## AuGa5Te8 (C2)
r2SCAN+rVV10 results
electron density of states mass: 0.17 m_e
effective density of conduction states at 300 K: 1.7e+18 per cm³
distance to the next conduction band: 0.80 eV
hole mass: 0.50 m_e
hole density of states mass: 0.87 m_e
effective density of valence states at 300 K: 2e+19 per cm³